* Sr2ZnO3 (space group Immm): r²SCAN crystallographic density Dx 5.35 g/cm³, decomposition energy (negative if stable) 90 meV atom⁻¹, cohesive energy 4.70 eV atom⁻¹
* Sr2Ir2Zn (space group P-3m1): r²SCAN+rVV10 ΔEf -0.2 eV atom⁻¹
* ThZr2 (space group P6/mmm), (11-21) surface plane: r²SCAN (remark: perhaps lowered by a distortion) surface energy γ 1.6 J/m²
* Nb4Rh17Te4 (space group Cm): r²SCAN K0 129 GPa
* InGaO3 (space group Pna21): HSE06 theoretical Eg (direct) 3.33 eV, theoretical E_gap with SO coupling 3.30 eV [experiment: InGaO3 (β-Ga2O3 type, C2/m): band gap = 3.3 eV (approximate)]
* CaBeF4 (calcium fluoroberyllate) (space group I41/amd): r²SCAN total magnetic moment per atom 0.0 μ_B/atom
* Sc4O5 (space group I4/m): r²SCAN ΔEf -3.5 eV atom⁻¹
* PdSn2 (space group P4/mbm), (001) surface plane: r²SCAN workfunction 4.4 eV
* Li2CaO2 (space group P63/mmc): r²SCAN energy of the self-trapped hole level above the valence band maximum 1.59 eV, self-trapped hole (STH) binding energy 0.45 eV
* Ca2Y3Ge3 (space group P63/mcm): r²SCAN theoretical Eg 0.0 eV
* La3GdW6O23S (space group P1): r²SCAN (remark: the magnetic order is undecided) maximum magnetic moment on an individual atom 6.88 μB, net magnetization 0.16 T, FM stabilisation energy against the most favourable competing order 0.0 meV per magnetic atom
* YScMg6 (space group P-43m): r²SCAN K0 40 GPa
* SrBi3Te4 (space group Pm-3m): r²SCAN+rVV10 shear modulus 12 GPa, Young modulus 32 GPa
* NaTlCd2Te4 (space group I-42m): r²SCAN+rVV10 ΔEf -0.5 eV atom⁻¹
* Hf2Pt2AlSb (space group I-42d), neutral point defect Va_Pt, Pt-rich: r²SCAN E_f 4.2 eV
* LiCu3 (space group I4/mmm): r²SCAN crystallographic density Dx 7.10 g/cm³, decomposition energy (negative if stable) 25 meV atom⁻¹, cohesive energy 3.32 eV atom⁻¹, N(EF) 0.29 per eV per atom
* Be4AlC2N (space group P3m1), interstitial H: r²SCAN+rVV10, against HSE06's band edges donor level below the CBM 0.96 eV, acceptor ionisation energy (EA − EV) 0.94 eV, deepest defect transition level, from the nearer of the VBM and CBM 0.94 eV, ΔE_form(H_i, q = +1) at the VBM 1.10 eV
* K8Sr8PbSn7HCl38F (space group P1): r²SCAN average volume per atom 27 Å³ per atom
* KLaCu2Sb2S6 (space group Pmn21), (110) surface, slab: large: the study of adsorption in HSE06 (starting from r²SCAN+rVV10's structures) ΔE_ads(CO) at the HSE06 level -0.66 eV
* CaLaCuGaO5 (space group Cm), (110) surface: r²SCAN surface energy γ 1.2 J/m²
* RhCdSn (space group Amm2): r²SCAN average volume per atom 21 Å³ per atom
* Ac3GeTe2 (space group I4/mmm), (001) surface: r²SCAN+rVV10 surface energy γ 0.4 J/m²
* CaRh2B2 (space group Fddd), (110) surface plane: r²SCAN workfunction 4.5 eV
* AgI (silver(I) iodide) (space group I4/mmm), (001) surface plane: r²SCAN+rVV10 ionization potential 4.9 eV